Computed values

Q: What does r2SCAN on r2SCAN+rVV10 geometries give for reacted GaEt3 (split into C4H10Ga (on O) and C2H5CuO (with CuO from the slab, with no bond to the surface)) on clean Cu<sub>2</sub>O(111) (areal coverage of 0.81 per square nanometer) (remark: another termination may be more stable; the surface is metastable, as it has a lower form; includes a rearrangement of the slab; other products may be lower)?
A: The shift of the vacuum level by the adsorbate (relative to the adsorbate-free surface) is -0.62 eV.

Task: estimate the r2SCAN on r2SCAN+rVV10 geometries result for reacted ZrCp(NMe2)3 (split into C9H17FN2Zr (with F from the slab, with no bond to the surface) and C2H6N (on Si)) on α-cristobalite SiO2(101) with 4.9 F per nm² (coverage 0.61 per nm²) (remark: other products may be lower).
Answer: shift of the vacuum level by the adsorbate (relative to the adsorbate-free surface) -0.80 eV

Q: What does r2SCAN on r2SCAN+rVV10 geometries give for reacted GaMe3 (split into C2H6ClGa (with Cl from the slab, on Cl) and CH3 (on Ge)) on Cl/Si<sub>0.5</sub>Ge<sub>0.5</sub>(100)-(2×1) with two Cl per dimer, one on each atom (areal coverage of 0.82 per square nanometer) (remark: one random arrangement of the alloy; other products may be lower)?
A: The shift of the vacuum level by the adsorbate (relative to the adsorbate-free surface) is -0.70 eV.

Task: estimate the r2SCAN on r2SCAN+rVV10 geometries result for intact adsorbed BCl3 on hydroxylated monoclinic ZrO2(-111), with 4.5 bridging OH per nm² (coverage 0.75 per nm²) (remark: a bond of the surface opens).
Answer: shift of the vacuum level by the adsorbate (relative to the adsorbate-free surface) 0.33 eV

Q: What does r2SCAN on r2SCAN+rVV10 geometries give for reacted SiH2I2 (split into H2ISi (on N) and I (with no bond to the surface)) on (NH<sub>2</sub> + H)/Si(100)-(2×1) (one pair per dimer, all NH<sub>2</sub> on one side of the row) (areal coverage of 0.85 per square nanometer) (remark: other products may be lower)?
A: The shift of the vacuum level by the adsorbate (relative to the adsorbate-free surface) is 0.46 eV.

Q: What does r2SCAN on r2SCAN+rVV10 geometries give for intact adsorbed H2O on bare β-Si<sub>3</sub>N<sub>4</sub> (10-10) surface (areal coverage of 0.76 per square nanometer)?
A: The shift of the vacuum level by the adsorbate (relative to the adsorbate-free surface) is -1.13 eV.

Task: estimate the r2SCAN on r2SCAN+rVV10 geometries result for adsorbed atomic O on bare (001) surface of monoclinic HfO<sub>2</sub> (areal coverage of 0.95 per square nanometer) (remark: the surface is metastable, as it has a lower form).
Answer: shift of the vacuum level by the adsorbate (relative to the adsorbate-free surface) 0.11 eV

Q: What does r2SCAN on r2SCAN+rVV10 geometries give for intact adsorbed HfCl4 on fluorinated (101) surface of anatase TiO<sub>2</sub> carrying 5.2 terminal (singly bonded) and 5.2 bridging F per nm² (areal coverage of 0.86 per square nanometer)?
A: The shift of the vacuum level by the adsorbate (relative to the adsorbate-free surface) is 0.62 eV.

Task: estimate the r2SCAN on r2SCAN+rVV10 geometries result for intact adsorbed AsH3 on clean GaAs(110) (areal coverage of 0.74 per square nanometer).
Answer: shift of the vacuum level by the adsorbate (relative to the adsorbate-free surface) -0.49 eV

Q: What does r2SCAN on r2SCAN+rVV10 geometries give for reacted SiHCl3 (split into Cl2HSi (on O) and Cl (on Al)) on F-terminated amorphous Al<sub>2</sub>O<sub>3</sub> (7.2 F nm⁻²) (areal coverage of 0.90 per square nanometer) (remark: one small patch, and a learned potential made the glass; the surface is metastable, as it has a lower form; other products may be lower)?
A: The shift of the vacuum level by the adsorbate (relative to the adsorbate-free surface) is 0.52 eV.

Task: estimate the r2SCAN on r2SCAN+rVV10 geometries result for the adsorbed product of the step OH* + AcOH → OAc* + H2O on hydroxylated β-Ga2O3(010), with 5.8 terminal OH and 5.8 bridging OH per nm² (coverage 0.73 per nm²) (remark: the product may have lower forms).
Answer: shift of the vacuum level by the adsorbate (relative to the adsorbate-free surface) -0.21 eV

Q: What does r2SCAN on r2SCAN+rVV10 geometries give for the adsorbed product of the step S-H* + HfCl4 → S-HfCl3* + HCl on Ge(100)-(2×1), with one SH and one H on each dimer, and every SH on the same side of the row (coverage 0.78 per nm²) (remark: the product may have lower forms)?
A: The shift of the vacuum level by the adsorbate (relative to the adsorbate-free surface) is 0.25 eV.

Q: What does r2SCAN on r2SCAN+rVV10 geometries give for intact adsorbed iPrOH on hydroxylated hexagonal La<sub>2</sub>O<sub>3</sub>(0001) with a surface OH concentration of 10.0 × 10¹⁴ cm⁻² (areal coverage of 0.83 per square nanometer) (remark: one of several forms of this termination; the surface is metastable, as it has a lower form)?
A: The shift of the vacuum level by the adsorbate (relative to the adsorbate-free surface) is 0.00 eV.

Q: What does r2SCAN on r2SCAN+rVV10 geometries give for reacted BCl3 (split into BCl2 (on C) and Cl (on C)) on hydrogen-free diamond(100) (2×1) symmetric-dimer surface (areal coverage of 0.99 per square nanometer) (remark: other products may be lower)?
A: The shift of the vacuum level by the adsorbate (relative to the adsorbate-free surface) is -0.11 eV.

Q: What does r2SCAN on r2SCAN+rVV10 geometries give for intact adsorbed HCOOH on clean In<sub>0.5</sub>Ga<sub>0.5</sub>As(110) (areal coverage of 0.69 per square nanometer) (remark: the alloy is an ordered stand-in)?
A: The shift of the vacuum level by the adsorbate (relative to the adsorbate-free surface) is -0.36 eV.